Crystal; Space group; Functional; Ag-4d N(EF) per eV per Ag atom; In-5s N(EF) per eV per In atom; In-5p N(EF) per eV per In atom
Mg6AgIn2; P-62m, #189; r²SCAN; 0.020; 0.045; 0.68